Calculated properties

Within r²SCAN + one-dimensional multiphonon theory with HSE06 coupling, C$_{\mathrm{O}}$ in β-gallium oxide [C2/m] (O site in a shell of 3 Ga, mean radius 1.91 Å, charge states +3 and +2 with net moments of 1 μB and 0 μB respectively, the +2 state being metastable) (remark: it has rearranged away from the named sites; one charge is never the lowest (negative U); a lower electronic state was found; near or past the s-wave limit, so it only shows fast capture; such values missed their lab check badly, and real capture can be far faster) is found to have a direct multiphonon capture cross-section at 300 K (electron capture at charge +3) of 9.9e-13 cm².
Ca$_{\mathrm{Al}}$ in corundum (alumina) (N↑ − N↓ equivalent to 1 μB at q = 0 and 0 μB at q = -1) was studied in HSE06 + one-dimensional multiphonon theory (remark: from an extrapolated curve; near or past the s-wave limit, so it only shows fast capture; such values missed their lab check badly, and real capture can be far faster), where its direct multiphonon capture cross-section at 300 K (hole capture at charge -1) equals 1.3e-13 cm², its direct multiphonon capture cross-section at 150 K (hole capture at charge -1) equals 2.7e-13 cm², its direct multiphonon capture cross-section at 450 K (hole capture at charge -1) equals 8.1e-14 cm², its direct multiphonon capture coefficient at 300 K (hole capture at charge -1) equals 1e-06 cm³/s and its activation energy of the capture cross-section near 300 K (hole capture at charge -1) equals -0.03 eV.
V$_{\mathrm{O}}$ in IGZO [P2/m] (cation-ordered structure, O site coordinated by 3 In + 1 Zn, average distance 2.12 Å, total magnetic moment 1 μB for q = +1 and 0 μB for q = 0, metastable configuration for q = 0) was studied in HSE06 + one-dimensional multiphonon theory (remark: one charge is never the lowest (negative U); one vibration describes it poorly; near or past the s-wave limit, so it only shows fast capture; such values missed their lab check badly, and real capture can be far faster), where its direct multiphonon capture cross-section at 300 K (electron capture at charge +1) equals 1.6e-12 cm², its direct multiphonon capture cross-section at 150 K (electron capture at charge +1) equals 2.4e-12 cm², its direct multiphonon capture cross-section at 450 K (electron capture at charge +1) equals 1.2e-12 cm², its direct multiphonon capture coefficient at 300 K (electron capture at charge +1) equals 3.7e-05 cm³/s and its activation energy of the capture cross-section near 300 K (electron capture at charge +1) equals -0.01 eV.
Within HSE06 + one-dimensional multiphonon theory, Re$_{\mathrm{Hf}}$ in baddeleyite-type hafnium oxide (N↑ − N↓ equivalent to 0 μB at q = +3 and 1 μB at q = +2) (remark: the host also self-traps holes; the repulsion is overstated; such values missed their lab check badly, and real capture can be far faster) is found to have a direct multiphonon capture cross-section at 300 K (hole capture at charge +2) of 2.1e-23 cm², a direct multiphonon capture cross-section at 450 K (hole capture at charge +2) of 1.3e-22 cm², a direct multiphonon capture coefficient at 300 K (hole capture at charge +2) of 1.4e-16 cm³/s and an activation energy of the capture cross-section near 300 K (hole capture at charge +2) of 0.13 eV.
Within HISS + one-dimensional multiphonon theory with HSE06 coupling, a K-for-Zn substitution in ZnO (net spin 1 μB at charge 0 and 0 μB at charge -1) (remark: such values missed their lab check badly, and real capture can be far faster) is found to have a direct multiphonon capture cross-section at 300 K (electron capture at charge 0) of 2.2e-21 cm².
V$_{\mathrm{N}}$-Li$_{\mathrm{Ga}}$ in gallium nitride (spin state with total moment 1 μB for defect charge 0 and 0 μB for defect charge -1, metastable form of the defect at charge -1) was studied in HSE06 + one-dimensional multiphonon theory (remark: one charge is never the lowest (negative U); such values missed their lab check badly, and real capture can be far faster), where its direct multiphonon capture cross-section at 300 K (electron capture at charge 0) equals 1.6e-16 cm², its direct multiphonon capture cross-section at 150 K (electron capture at charge 0) equals 2.5e-17 cm², its direct multiphonon capture cross-section at 450 K (electron capture at charge 0) equals 5.9e-16 cm², its direct multiphonon capture coefficient at 300 K (electron capture at charge 0) equals 4.2e-09 cm³/s and its activation energy of the capture cross-section near 300 K (electron capture at charge 0) equals 0.08 eV.
Interstitial vanadium (V, which isn't a vacancy) in diamond cubic Si [Fd-3m] (net spin 4 μB at charge +1 and 5 μB at charge 0) was studied in HISS + one-dimensional multiphonon theory with HSE06 coupling (remark: the spin is unsure; this level is far from its measurements; other routes probably dominate; such values missed their lab check badly, and real capture can be far faster), where its direct multiphonon capture cross-section at 300 K (electron capture at charge +1) equals 2.6e-15 cm².
Ta$_{\mathrm{Si}}$ in 4H-silicon carbide (at a cubic (k) Si lattice site, total spin moment 0 μB in the +1 charge state and 1 μB in the 0 charge state) was studied in HISS + one-dimensional multiphonon theory with HSE06 coupling (remark: from an extrapolated curve; other routes probably dominate; depends on where the coupling is taken; such values missed their lab check badly, and real capture can be far faster), where its direct multiphonon capture cross-section at 300 K (electron capture at charge +1) equals 3.2e-18 cm².
O$_{\mathrm{i}}$ in α-quartz silica [P3$_2$21] (N↑ − N↓ equivalent to 0 μB at q = 0 and 1 μB at q = -1) was studied in r²SCAN + one-dimensional multiphonon theory with HSE06 coupling (remark: a lower electronic state was found; from an extrapolated curve; other routes probably dominate; such values missed their lab check badly, and real capture can be far faster), where its direct multiphonon capture cross-section at 300 K (electron capture at charge 0) equals 1.4e-21 cm².
H$_{\mathrm{i}}$ in germanium (spin state with total moment 1 μB for defect charge 0 and 0 μB for defect charge -1, metastable form of the defect at charge 0) was studied in DD-r²SCAN + one-dimensional multiphonon theory with HSE06 coupling (remark: one charge is never the lowest (negative U); from an extrapolated curve; other routes probably dominate; such values missed their lab check badly, and real capture can be far faster), where its direct multiphonon capture cross-section at 300 K (electron capture at charge 0) equals 8.4e-22 cm².
Sb$_{\mathrm{C}}$ in diamond (carbon) (N↑ − N↓ equivalent to 0 μB at q = +1 and 1 μB at q = 0) was studied in HISS + one-dimensional multiphonon theory with HSE06 coupling (remark: from an extrapolated curve; near or past the s-wave limit, so it only shows fast capture; such values missed their lab check badly, and real capture can be far faster), where its direct multiphonon capture cross-section at 300 K (electron capture at charge +1) equals 7.9e-13 cm².
Within HISS + one-dimensional multiphonon theory with HSE06 coupling, Ge on Al's site in wurtzite AlN [P63mc] (net spin 1 μB at charge 0 and 0 μB at charge -1) (remark: one charge is never the lowest (negative U); one vibration describes it poorly; near or past the s-wave limit, so it only shows fast capture; depends on where the coupling is taken; such values missed their lab check badly, and real capture can be far faster) is found to have a direct multiphonon capture cross-section at 300 K (electron capture at charge 0) of 2e-13 cm².